First-principles data

formula	symmetry	system	method	remark	result
trigonal PtAg2	P-3m1, trigonal	slab: large	RPBE	−1.20 eV on another face	adsorption energy of S by RPBE -0.13 eV
trigonal CuHf4S8 (0001) surface	P3m1, trigonal	-	RPBE	relaxed again to a volume 8% larger than its try's	adsorption energy of CO by RPBE -0.67 eV
monoclinic CaGa2O4	P2_1/c, monoclinic	-	r2SCAN meta-GGA	-	binding energy of a hydrogen-like donor 60.3 meV; orbital radius of a hydrogen-like donor 10.9 Å; static permittivity that screens a point charge 11.1
ZrIrSb	F-43m	(110) surface	r2SCAN+rVV10	-	ionization potential 4.20 eV
monoclinic Ba2Cu(AsO4)2	C2/m, monoclinic	-	r2SCAN+U	-	formation energy -2.14 eV per atom
tetragonal SrAu2F8	I-4, tetragonal	-	r2SCAN+rVV10	-	bulk modulus 36 GPa
tetragonal Ba3Ti2O7	I4/mmm, tetragonal	-	r2SCAN+U	-	mean surface energy of the equilibrium shape 0.68 J/m²; share of the equilibrium shape on its main form of face 54 %; flatness of the equilibrium shape 2.15; elongation of the equilibrium shape 1; sphericity of the equilibrium shape 0.80; formation energy of a 5 nm particle -3.257 eV per atom
cristobalite-type BAsO4	I-4	-	HSE06 with spin-orbit coupling where it matters, over all directions	-	mean electron effective mass 0.65 electron masses
orthorhombic RbKMgSnS4 (1 1 0) surface	I222, orthorhombic	-	r2SCAN meta-GGA	-	surface energy 0.20 J/m²
rhombohedral CsYSc2Te4	R-3m, rhombohedral	-	r2SCAN meta-GGA	-	volume 32.0 Å³ per atom
Al3AsP2	Imm2	interstitial H	the study of a defect (r2SCAN+rVV10, against HSE06's band edges)	-	defect's formation energy in mid-gap, under the growth that favours it 2.03 eV
monoclinic Ca2C3	C2/m, monoclinic	point defect V(C)	the study of a defect in DD-RSH-CAM (with r2SCAN+rVV10's lattice and size correction)	-	defect's donor level by DD-RSH-CAM, below the conduction-band bottom 0.42 eV; distance of the C vacancy's deepest level from a band edge, by DD-RSH-CAM 0.94 eV